With PET-MAD-S 1.6 (machine-learned potential), we obtain for Ta2NbIr3Ga3 in Amm2 a shear modulus (Hill average) of 87.83 GPa, a Young's modulus (Hill average) of 229.9 GPa, a Poisson's ratio (Hill average) of 0.309, a longitudinal speed of sound in a polycrystal of 4.631 km/s, a transverse speed of sound in a polycrystal of 2.436 km/s and an elastic Debye temperature of 325.5 K.
With PET-OMat-S (machine-learned potential), we obtain for Lu4FeZn3 in P4/mmm (on the lattice of Sc4FeZn3) a shear modulus (Hill average) of 45.32 GPa, a Young's modulus (Hill average) of 119.8 GPa, an elastic constant C11 of 161.6 GPa, an elastic constant C12 of 77.20 GPa, an elastic constant C13 of 96.60 GPa and an elastic constant C33 of 142.6 GPa.
Calculations on VPO5 (vanadium oxyphosphate) in No. 129 (started as P4/n) with BEEF-vdW yield a shear modulus (Hill average) of 31.10 GPa, a Young's modulus (Hill average) of 78.23 GPa, an elastic constant C11 of 241.7 GPa, an elastic constant C12 of 83.72 GPa and an elastic constant C13 of 12.14 GPa.
With PET-OMAD-S (machine-learned potential), we obtain for CoPdO3 in No. 161 a shear modulus (Hill average) of 70.96 GPa, a Young's modulus (Hill average) of 193.2 GPa, an elastic constant C11 of 339.8 GPa, an elastic constant C12 of 201.0 GPa, an elastic constant C13 of 180.0 GPa and an elastic constant C33 of 296.7 GPa.
With MACE-MPA-0 (machine-learned potential), we obtain for NiV2S4 in No. 12 (on the lattice of NiAl2S4) a shear modulus (Hill average) of 24.44 GPa, a Young's modulus (Hill average) of 59.21 GPa, a Poisson's ratio (Hill average) of 0.211, a longitudinal speed of sound in a polycrystal of 4.036 km/s, a transverse speed of sound in a polycrystal of 2.442 km/s and an elastic Debye temperature of 314.3 K.
With MACE-MPA-0 (machine-learned potential), we obtain for SrPtPb in P63/mmc a shear modulus (Hill average) of 20.93 GPa, a Young's modulus (Hill average) of 54.61 GPa, an energy relative to the P213 structure of -5.02 meV/atom, a Poisson's ratio (Hill average) of 0.304, a longitudinal speed of sound in a polycrystal of 2.706 km/s and a transverse speed of sound in a polycrystal of 1.435 km/s.
Calculations on SrCd2Cl6 in C2/m with SevenNet-l3i5+D3(BJ) (machine-learned potential) yield a shear modulus (Hill average) of 6.64 GPa, a Young's modulus (Hill average) of 18.19 GPa, a Poisson's ratio (Hill average) of 0.369, a longitudinal speed of sound in a polycrystal of 3.061 km/s, a transverse speed of sound in a polycrystal of 1.394 km/s and an elastic Debye temperature of 153.5 K.
Calculations on BaNbP2 in R-3m with PET-MAD-S 1.6 (machine-learned potential) yield a shear modulus (Hill average) of 55.61 GPa, a Young's modulus (Hill average) of 137.4 GPa, an elastic constant C11 of 152.7 GPa, an elastic constant C12 of 39.61 GPa, an elastic constant C13 of 57.70 GPa and an elastic constant C33 of 168.2 GPa.
With SevenNet-l3i5 (machine-learned potential), we obtain for NaLiHfTeO6 in R3 a shear modulus (Hill average) of 24.93 GPa, a Young's modulus (Hill average) of 65.97 GPa, an elastic constant C11 of 185.0 GPa, an elastic constant C12 of 98.99 GPa, an elastic constant C13 of 18.90 GPa and an elastic constant C33 of 54.68 GPa.
Calculations on Ga3Al2P2Sb3 in I-4m2 (on the lattice of Ga3Al2As2Sb3) with DFT-PBEsol yield a shear modulus (Hill average) of 34.00 GPa, a Young's modulus (Hill average) of 83.23 GPa, an elastic constant C11 of 101.1 GPa, an elastic constant C12 of 16.76 GPa, an elastic constant C13 of 33.63 GPa and an elastic constant C33 of 82.03 GPa.
With EAM (force field), we obtain for Co2AgCu2 in No. 107 a shear modulus (Hill average) of 40.19 GPa, a Young's modulus (Hill average) of 109.3 GPa, an elastic constant C11 of 189.2 GPa, an elastic constant C12 of 73.56 GPa, an elastic constant C13 of 120.3 GPa and an elastic constant C33 of 163.1 GPa.
With PET-OMat-S (machine-learned potential), we obtain for CaAu4In2Sn in R-3m a shear modulus (Hill average) of 7.54 GPa, a Young's modulus (Hill average) of 21.69 GPa, an elastic constant C11 of 70.37 GPa, an elastic constant C12 of 53.42 GPa, an elastic constant C13 of 54.30 GPa and an elastic constant C33 of 70.82 GPa.
In the lab, AgGaS2 (I-42d) shows a shear modulus of 19 GPa and a Young's modulus of 52 GPa. With PET-OMat-S (machine-learned potential), we obtain for AgGaS2 (silver thiogallate) in No. 166 a shear modulus (Hill average) of 19.36 GPa, a Young's modulus (Hill average) of 52.63 GPa, an elastic constant C11 of 89.32 GPa, an elastic constant C12 of 31.40 GPa, an elastic constant C13 of 34.62 GPa and an elastic constant C33 of 228.1 GPa.
Calculations on ordered HgS0.5Te0.5 in No. 26 (on the lattice of Cd2STe) with DFT-PBEsol yield a shear modulus (Hill average) of 12.30 GPa, a Young's modulus (Hill average) of 34.30 GPa, a Poisson's ratio (Hill average) of 0.394, a longitudinal speed of sound in a polycrystal of 2.973 km/s, a transverse speed of sound in a polycrystal of 1.242 km/s and an elastic Debye temperature of 135.8 K.
Calculations on CaSnS2 in P4/mmm with PET-OMat-S (machine-learned potential) yield a shear modulus (Hill average) of 30.53 GPa, a Young's modulus (Hill average) of 77.21 GPa, an energy relative to the P21/m structure of -3.99 meV/atom, a Poisson's ratio (Hill average) of 0.264, a longitudinal speed of sound in a polycrystal of 5.006 km/s and a transverse speed of sound in a polycrystal of 2.833 km/s.
In the lab, CdF2 (Fm-3m) shows a shear modulus of 33 GPa. In the lab, CdF2 (fluorite, Fm-3m) shows a Poisson's ratio of 0.36 (295 K, Hill average of single-crystal constants, ultrasonic pulse), a longitudinal speed of sound of 4.838 km/s (295 K, Hill average of single-crystal constants, ultrasonic pulse), a transverse speed of sound of 2.26 km/s (295 K, Hill average of single-crystal constants, ultrasonic pulse) and a Debye temperature of 321.9 K (295 K, from elastic constants, Hill average of single-crystal constants, ultrasonic pulse). Calculations on PbCl2-type cadmium(II) fluoride with DFT-PBEsol yield a shear modulus (Hill average) of 26.44 GPa, a Young's modulus (Hill average) of 71.93 GPa, a Poisson's ratio (Hill average) of 0.360, a longitudinal speed of sound in a polycrystal of 4.187 km/s, a transverse speed of sound in a polycrystal of 1.958 km/s and an elastic Debye temperature of 286.1 K.